SiMe3(NMe2) adsorbed on α-cristobalite SiO2(101) with 4.9 Si-CH3 per nm², molecularly adsorbed at 0.61 per nm² | r2SCAN+rVV10 | substrate deformation energy E_def,sub: 0.02 eV | ΔE_def of the adsorbate: 0.01 eV | ΔE_int of the deformed adsorbate and slab: -0.47 eV | dispersion component of the adsorption energy from the nonlocal correlation functional: -0.31 eV
ethylene glycol adsorbed on bare Cu(111), coverage 1.14 per nm², intact | r2SCAN+rVV10 | substrate deformation energy E_def,sub: 0.05 eV | ΔE_def of the adsorbate: 0.07 eV | ΔE_int of the deformed adsorbate and slab: -0.92 eV | dispersion component of the adsorption energy from the nonlocal correlation functional: -0.33 eV
WOCl4 adsorption on Si(100)-2×1 with a single Cl on each atom of every dimer, molecularly adsorbed at 0.85 per nm² | r2SCAN+rVV10 | substrate deformation energy E_def,sub: 0.02 eV | ΔE_def of the adsorbate: 0.01 eV | ΔE_int of the deformed adsorbate and slab: -0.49 eV | dispersion component of the adsorption energy from the nonlocal correlation functional: -0.34 eV | ΔE_ZPE on adsorption: 0.01 eV | highest harmonic vibrational frequency of the adsorbate: 1061 cm^-1
MoOCl4(ads) on bare α-phase Al2O3(0001), molecularly adsorbed at 0.73 per nm² | r2SCAN+rVV10 (remark: partly dissociated, with a bond stretched by over 18%; a bond of the surface opens) | substrate deformation energy E_def,sub: 4.97 eV | ΔE_def of the adsorbate: 3.29 eV | ΔE_int of the deformed adsorbate and slab: -11.08 eV | dispersion component of the adsorption energy from the nonlocal correlation functional: -0.47 eV | ΔE_ZPE on adsorption: 0.04 eV | highest harmonic vibrational frequency of the adsorbate: 903 cm^-1
AlCl3/anatase-TiO2(001), clean surface, molecularly adsorbed at 0.78 per nm² | r2SCAN+rVV10 (remark: partly dissociated, with a bond stretched by over 18%; the real surface's reconstruction is left out; a bond of the surface opens) | substrate deformation energy E_def,sub: 2.82 eV | ΔE_def of the adsorbate: 3.86 eV | ΔE_int of the deformed adsorbate and slab: -11.17 eV | dispersion component of the adsorption energy from the nonlocal correlation functional: -0.32 eV | ΔE_ZPE on adsorption: 0.04 eV | highest harmonic vibrational frequency of the adsorbate: 563 cm^-1
OH/RuAl(110), clean surface, molecularly adsorbed at 1.00 per nm² | r2SCAN+rVV10 | substrate deformation energy E_def,sub: 0.21 eV | ΔE_def of the adsorbate: 0.01 eV | ΔE_int of the deformed adsorbate and slab: -4.02 eV | dispersion component of the adsorption energy from the nonlocal correlation functional: -0.13 eV | ΔE_ZPE on adsorption: 0.13 eV | highest harmonic vibrational frequency of the adsorbate: 3798 cm^-1
EtI adsorbed on Si0.5Ge0.5(100)-(2×1), with one H on each dimer atom, coverage 0.82 per nm², intact | r2SCAN+rVV10 (remark: one random arrangement of the alloy) | substrate deformation energy E_def,sub: 0.01 eV | ΔE_def of the adsorbate: 0.00 eV | ΔE_int of the deformed adsorbate and slab: -0.34 eV | dispersion component of the adsorption energy from the nonlocal correlation functional: -0.24 eV
CF4 adsorbed on OH-terminated amorphous HfO2 (6.7 OH nm⁻²), molecularly adsorbed at 0.84 per nm² | r2SCAN+rVV10 (remark: one small patch, and a learned potential made the glass) | substrate deformation energy E_def,sub: 0.01 eV | ΔE_def of the adsorbate: 0.00 eV | ΔE_int of the deformed adsorbate and slab: -0.40 eV | dispersion component of the adsorption energy from the nonlocal correlation functional: -0.28 eV | ΔE_ZPE on adsorption: 0.01 eV | highest harmonic vibrational frequency of the adsorbate: 1242 cm^-1
Hf(OiPr)4 adsorbed on β-Si3N4(0001) with 6.0 NH2 and 6.0 NH per nm², molecularly adsorbed at 0.67 per nm² | r2SCAN+rVV10 | substrate deformation energy E_def,sub: 0.32 eV | ΔE_def of the adsorbate: 0.58 eV | ΔE_int of the deformed adsorbate and slab: -2.35 eV | dispersion component of the adsorption energy from the nonlocal correlation functional: -0.81 eV
SO2 adsorbed on monolayer MoS2 (freestanding), molecularly adsorbed at 0.72 per nm² | r2SCAN+rVV10 | substrate deformation energy E_def,sub: 0.00 eV | ΔE_def of the adsorbate: 0.00 eV | ΔE_int of the deformed adsorbate and slab: -0.24 eV | dispersion component of the adsorption energy from the nonlocal correlation functional: -0.16 eV | ΔE_ZPE on adsorption: 0.02 eV | highest harmonic vibrational frequency of the adsorbate: 1352 cm^-1
H adatom on a bare Ru(10-10) slab, at an adsorbate coverage of 1.09 per square nanometre | r2SCAN+rVV10 | substrate deformation energy E_def,sub: 0.02 eV | ΔE_int of the deformed adsorbate and slab: -3.00 eV | dispersion component of the adsorption energy from the nonlocal correlation functional: -0.04 eV | ΔE_ZPE on adsorption: 0.15 eV | highest harmonic vibrational frequency of the adsorbate: 1229 cm^-1
EtOH adsorbed on Ge(100)-(2×1), with one Cl on each dimer atom, coverage 0.78 per nm², intact | r2SCAN+rVV10 | substrate deformation energy E_def,sub: 0.19 eV | ΔE_def of the adsorbate: 0.02 eV | ΔE_int of the deformed adsorbate and slab: -0.64 eV | dispersion component of the adsorption energy from the nonlocal correlation functional: -0.26 eV